Calculated properties

Formula; Case; Theory; Remark; Result
wurtzite GaN containing 8.33 at.% scandium relative to total cations; zero stress, one Ga44Sc4N48 special quasirandom structure (SQS); r²SCAN+rVV10; -; "effective coordination number (ECN) of Ga 4.0; mean bond length around Ga 1.948 Å; effective coordination number (ECN) of Sc 4.0; mean bond length around Sc 2.063 Å; effective coordination number (ECN) of N 4.0; mean bond length around N 1.955 Å"
gas-phase dissociative ionization e⁻ + GeMe3(NSi2H6) → GeMe3⁺ + NSi2H6 + 2 e⁻; -; PBE0-D3(BJ)//ωB97X-D3(BJ); not checked against measurements; reaction threshold energy from thermochemistry at 0 K 10.31 eV
am-Al2O3 with a surface F concentration of 7.2 at./nm²; F atom (bonded to Xe) of intact adsorbed XeF2, adsorption density 0.90 nm⁻²; PBEsol ΔSCF on r²SCAN+rVV10 geometries; "not checked against measurements; one small patch, and a learned potential made the glass; the surface is metastable, as it has a lower form; at best metastable, as a reacted form is lower; less sure, as electrons probably drifted into a level that the hole pulls down"; F 1s binding energy shift relative to F bonded to Xe in gas-phase XeF2 0.51 eV
SiHOCH3* → SiOCH3* + H* on Si-terminated HfSi(210) (b < c < a); -; optB88-vdW//rev-vdW-DF2; the same calculation in rev-vdW-DF2 missed its lab check; activation energy (Ea) relative to the adsorbed reactant state 0.53 eV